First-principles data

* MgSnP2 (magnesium tin phosphide) [I-42d]: r2SCAN+rVV10 lattice thermal conductivity in its best direction at 300 K by the Boltzmann equation in r2SCAN 20.30 W/(m K)